First-principles data

compound & system & theory & remark & stable charge with the Fermi level at the VBM of 4H-SiC [e] & stable charge with the Fermi level at the CBM of 4H-SiC [e] \\
\hline
interstitial H near the polar-face SiO$_2$/4H-SiC interfaces, model 3 & 4.7 Å into the 4H-SiC from interface 2, the C face, (000-1), of 4H-SiC against SiO2, bonded to 1 C at charge +1, bonded to 3 Si at charge -1 & TASK & one site in one model; shallow levels aren't counted & 1 & -1 \\